Simulation summary

compound; space group; case; method; remark; result
TcSn16Zr6CeO48; P3; -; r2SCAN; -; bulk modulus B0 197 GPa
CdMg4Te5; I-4; (210) face, against: water; band alignment (HSE06, as a correction to r2SCAN+rVV10); -; "band-edge margin for hydrogen production at pH 7 with the HSE06 hybrid functional 0.71 eV; band-edge overpotential for oxygen evolution χ(O₂) at pH 7 (HSE06) 1.02 eV; lesser of the H₂ and O₂ evolution margins in neutral water at the lowest-energy facet with the HSE06 hybrid functional 0.71 eV"
Ta2CrBa2KO9; P-3m1; (01-12) face, slab: large; the study of adsorption in HSE06+D4 (starting from r2SCAN's structures); -; HSE06-D4 adsorption energy of CO -0.44 eV
Zr3Ba3O8; P4/mmm; -; r2SCAN; -; cell volume per atom 15.8 Å³ per atom
PdRb2Cs2Te2Cl2; Cmmm; -; r2SCAN+rVV10; -; formation energy from the elements -1.55 eV/atom
CdNH3F2; R3m; -; HSE06; -; computed minimum direct band gap 5.08 eV
Be3CdTe4; P-43m; -; r2SCAN+rVV10; -; "crystal density 5.33 g/cc; energy relative to the most stable decomposition products 63 meV atom⁻¹; cohesive energy (E_coh) 3.29 eV/atom"
Rh2BeO4; Pnma; (211) face; r2SCAN; may be polar; E_surf 2.10 J/m^2
BeCuO2; P42/mmc; -; r2SCAN+U; -; "rigidity modulus 68 GPa; Young's modulus (Y) 182 GPa"
cubic Zr2C; Fd-3m; -; r2SCAN; -; "rigidity modulus 72.2 GPa; Young's modulus (Y) 184 GPa"
MnBi10Te7; P-3m1; -; r2SCAN+U+rVV10; -; computed bandgap energy 0.00 eV
Al2GaInP4; Pmn21; -; HSE06; -; computed bandgap energy 2.20 eV
CuLi4NaAs2; P63mc; -; r2SCAN; -; net magnetization 0.00 μB/atom
Ni8OSe15; Cm; -; r2SCAN; -; cell volume per atom 18.2 Å³ per atom
KGa2Mo6N9; P-6; -; r2SCAN; -; bulk modulus B0 172 GPa
SnGeSi6; R3m; -; HSE06; -; "computed minimum direct band gap 0.72 eV; computed Eg^SOC 0.66 eV; crystal density 3.39 g/cc; energy relative to the most stable decomposition products 77 meV atom⁻¹"
Ni16Ta6Ge3As4; I4/mmm; (001) face, ISPIN = 1; r2SCAN; -; E_surf 1.63 J/m^2
MoW3N6; P21; -; r2SCAN; -; formation energy from the elements -0.44 eV/atom
Na4Rh2As4H; P4/mnc; -; r2SCAN+rVV10; -; bulk modulus B0 78 GPa
MgB2C; Cmcm; (001) surface; r2SCAN; -; E_surf 1.52 J/m^2
Be8Hf9N18; Cm; -; r2SCAN; -; cell volume per atom 11.0 Å³ per atom
Cu3AgO4; P2/m; -; r2SCAN; -; computed bandgap energy 0.00 eV
Pd3K2Se4; Fmmm; -; r2SCAN; -; "rigidity modulus 8 GPa; Young's modulus (Y) 22 GPa"
MgYSiO4F; C2/c; (111) face; r2SCAN+rVV10; -; E_surf 1.23 J/m^2